LAK on r2SCAN geometries predicts that an O atom (bonded to 1 In, 1 Ga and 2 Zn; 3.78 Å from the defect) at an O vacancy holding one H (charge +1; as H on metal; the missing O was bonded to 2 In, 1 Ga and 1 Zn; nearest metals Zn at 2.1 Å, Ga at 2.2 Å, In at 2.6 Å, In at 2.7 Å and Ga at 3.3 Å) in low-density amorphous structure of InGaZnO4 at 4.75 grams per cubic centimetre (remark: such values missed their lab check; a learned potential made the glass) has a ¹⁷O quadrupolar coupling constant C_Q of -2.68 MHz.

r2SCAN+rVV10 predicts that one Ne atom in amorphous hydrogenated silicon carbonitride (a-SiCN:H) containing 39 at.% hydrogen (Si36N22C28H54 model) (single-cell bottleneck, center-to-nearest-atom distance 2 Å in the pristine glass, closest approach 2.13 Å between Ne and H) (remark: not checked against measurements; the glass is a bond-switching model) has an energy barrier for permeation from the gas phase to the highest saddle point on the most favourable path through the glass of 0.07 eV, a diffusion energy barrier ΔE_diff (top of the easiest pathway through the glass, with the lowest-energy site as zero) of 0.19 eV and a ZPE-corrected minus uncorrected permeation barrier of 0.02 eV.

LDA predicts that perovskite SrTiO3 containing 1 Sr vacancy and 2 interstitial H per 8 formula units (lowest-energy configuration found, zero stress, space group Pm, pseudocubic axes with a ≤ b ≤ c) (remark: not checked against measurements; the cell is polar, so this may be a frozen ferroelectric's response; omits the quantum motion that keeps real SrTiO3 non-polar; includes local shifts around the defects) has an ionic polarisation using formal charges of 17.9 μC/cm².

r2SCAN+rVV10 predicts that W(NtBu)2(NMe2)2 adsorbed on amorphous SiO2 with 4.1 OH per nm² (undissociated, 0.34 molecules/nm²) (remark: this method missed its lab check; one small patch, and a learned potential made the glass; the surface is metastable, as it has a lower form) has an E_slab+ads − E_slab − E_ads,free of -1.30 eV.

CCSD(T)//ωB97X-D3(BJ) predicts that the gas-phase ion-pair formation e⁻ + Ga(dmae) → Ga⁺ + dmae⁻ + e⁻ (dmae: 2-dimethylaminoethoxo) (remark: not checked against measurements) has a thermochemical onset at 0 K of 8.70 eV.

ωB97M(2)//PBE0-D3(BJ) gives the gas-phase reaction W(CO)5(PF3) → W(CO)5 + PF3 (remark: this method missed its lab check) a BDE at 298 K of 192.0 kJ mol⁻¹.

RPBE//rev-vdW-DF2 gives the reaction Ti(C2H4)CpCl2* → TiCpCl2* + C2H4* on Al-terminated Al3Ti(110) (remark: the top lies below the separated reactants or products) an ETS − EIS, with the adsorbed reactant as initial state of -0.02 eV.

PBE0-D3(BJ) predicts that the gas-phase reaction HfEt(NMe2)3 → HfEt(NMe2)2 + NMe2 has a Hf-N bond distance to the departing ligand in the reactant complex of 2.025 Å, a total Wiberg-Mayer bond index to the leaving ligand of 1.00, a relaxed force constant of the dissociating bond of 308 N/m, a q_Bader(LG), reactant (LG = leaving group) of -0.59 e and an electronic bond dissociation energy without fragment relaxation of 421 kJ mol⁻¹.

r2SCAN predicts that InGaZnO4 (space group R3m) doped with 1.4×10²¹ cm⁻³ Nb on 11.1% of the Ga sites (crystal with separate Ga and Zn layers, neutral dopants in a periodic supercell, undoped r2SCAN lattice parameters, Cs site symmetry, without SOC) (remark: not checked against measurements; another form is close in energy, and other methods may prefer it) has a Fermi-surface band velocity as a fraction of the undoped band's, corrected for folding by the dopant superlattice of 0.95, a retained spectral weight (unfolded band, Fermi surface) of 93 %, a fraction of the band's weight on niobium at the Fermi surface of 3.3 % and a percentage contribution of the replaced atom to the undoped band at the Fermi level of 1.8 %.

LDA gives Y-doped wurtzite GaN with Y on 41.7% of cation sites (zero stress, one Ga28Y20N48 special quasirandom structure (SQS)) (remark: not checked against measurements) a lattice parameter a of 3.426 Å and a c-axis length of 5.266 Å.

ωB97M-V//ωB97X-D3(BJ) predicts that gaseous CH3C≡CH (name: propyne) has a C 2p AO contribution to the ionized MO (vertical ionization) of 90 %, a H 1s AO contribution to the ionized MO (vertical ionization) of 7 % and an RMS radius of the orbital vacated by vertical ionization of 1.4 Å.

PBE0-D3(BJ)//ωB97X-D3(BJ) predicts that the gas-phase dissociative electron attachment e⁻ + W(CO)2(N2) → W(CO)(N2)⁻ + CO (remark: not checked against measurements) has a thermochemical onset at 0 K of 1.28 eV.

r2SCAN+rVV10//rev-vdW-DF2 gives the reaction RhO(Cp)* → RhO* + (Cp)* on Rh(111) (remark: the same calculation in rev-vdW-DF2 missed its lab check; DFT didn't follow the whole path; the slab's lower magnetic state isn't used) an ETS − EIS, with the adsorbed reactant as initial state of 0.89 eV.

CCSD(T)//ωB97X-D3(BJ) predicts that the vapor-phase elimination of atomic O from YOF to give YF (remark: not checked against measurements) has a D_0 of 6.03 eV.

r2SCAN+rVV10 predicts that the band of the skeletal bend at C bonded to three C and Hf (mixed with the skeletal bend at CH bonded to two C and Hf; the lower in wavenumber of 2 such; 4 modes per cell) at the reacting site after the step N-H* + Hf(MeCp)2Me(OMe) → N-Hf(MeCp)2(OMe)* + CH4 on β-Si3N4(0001) with 6.0 NH2 and 6.0 NH per nm² (1.5 nm² cell) (remark: such values missed their lab check in r2SCAN+rVV10; the product may have lower forms; less sure, as it couples to atoms that were held) has an intensity-weighted band center in the harmonic approximation of 345 cm-1 and a harmonic vibrational frequency upon H-to-D isotopic substitution of 308 cm-1.

transition-state theory on optB88-vdW//r2SCAN+rVV10 predicts that the reaction Hf(NEtMe)4 → Hf(NEtMe)3* + NEtMe* (Hf(NEtMe)4 = tetrakis(ethylmethylamido)hafnium) at a full inhibitor layer of (dimethylamino)trimethylsilane (bound by SiMe3(NMe2) → SiC5H14N* + ½ H2; 1.9 per nm²) on pristine Ru(0001) (1.57 nm² periodic slab, gas held at 10 Pa) (remark: not checked against measurements; from a constrained structure, not a true saddle; the inhibitors move aside, over an unknown barrier; with estimated vibrations) has a decadic logarithm of the rate coefficient in s⁻¹ for reaction out of the adsorbed state at 250 °C of -11.8.

r2SCAN+rVV10//rev-vdW-DF2 gives the reaction CCN* → C2* + N* on Al/Rh-terminated RhAl(110) (remark: not checked against measurements) a ΔE of reaction with adsorbates at infinite separation of -0.36 eV.

RPBE ΔSCF on r2SCAN+rVV10 geometries gives an F atom (in F5Mo; bonded to Mo, and to Ru of the surface) of reacted MoF6 (split into F5Mo (on Al and Ru) and F (on Al and Ru)) on RuAl(110) (clean surface) (adsorbate coverage of 1.00 per nm²) (remark: not checked against measurements; other products may be lower) a ΔBE(F 1s) vs. F bonded to Mo in MoF6(g) (adsorbate-free surface work function Φ added) of -4.02 eV.

B3LYP-D4/C-PCM with 12 explicit outer waters predicts that In(NO3)(OH)(H2O)4⁺ (aq) (octahedral, singlet, ligand bound by 1 O; ligand, in any protonation state: nitrate) has an average In–O bond distance to the ligand of 2.252 Å, an average In–OH bond length of 2.100 Å, a mean In–O(aqua) distance of 2.216 Å, a total number of HBs donated to the outer solvating waters of 8 and a number of hydrogen bonds accepted from outer-sphere water molecules of 5.

binary-encounter-Bethe (BEB) theory on Hartree-Fock orbitals with an ωB97M-V threshold predicts that gaseous PH2(SH) (name: (sulfanyl)phosphine) (remark: not checked against measurements) has a peak electron-impact total ionization cross section (TICS) of 8.58 Å² and an electron energy at the peak of the ionisation cross section of 60 eV.

transition-state theory with Eckart tunneling on r2SCAN-D4//ωB97X-D3(BJ) gives the formation of Sn(SiClF2)Cl3 from SnCl4 and SiF2 via gas-phase insertion (remark: the same calculation in ωB97M-V missed its lab check on rates; may be far slower at low pressure) a log10 rate constant (cm3 molecule-1 s-1, 100 °C, high-P limit) of -13.0, a log10 rate constant (cm3 molecule-1 s-1, 200 °C, high-P limit) of -13.2, a log10 rate constant (cm3 molecule-1 s-1, 300 °C, high-P limit) of -13.4 and a log10 rate constant (cm3 molecule-1 s-1, 400 °C, high-P limit) of -13.4.

r2SCAN+rVV10 predicts that the reaction SiMe3(NMe2) → SiMe3* + NMe2* (SiMe3(NMe2) = (dimethylamino)trimethylsilane) on a-TiO2 with a surface OH coverage of 4.1 per nm² (1.46 nm² supercell) (remark: one patch of a glass that a learned potential made) has a Si–O separation at the saddle point for the bond that forms of 1.89 Å, a N–Ti separation at the saddle point for the bond that forms of 2.14 Å, a Si–N separation at the saddle point for the bond that breaks of 2.06 Å and a TS imaginary frequency (lower bound) of 54 cm-1.

B2GP-PLYP-D3(BJ)//ωB97X-D3(BJ) gives the gas-phase dissociative electron attachment e⁻ + HfCl2(OtBu) → HfCl(OtBu)⁻ + Cl (remark: not checked against measurements) a thermochemical onset at 0 K of 4.42 eV.

r2SCAN predicts that a Rh interstitial (Rh_{i}) in CoSi2 (Fm-3m, no. 225) (remark: not checked against measurements) has a defect formation energy relative to the lowest-energy Rh site at the Co-rich limit where a native defect becomes spontaneous of 0.25 eV, a defect formation energy relative to the lowest-energy Rh site at the Si-rich limit where a native defect becomes spontaneous of 1.19 eV and a formation energy above that of the most favorable Rh site, for chemical potentials at the middle of their allowed range of 0.72 eV.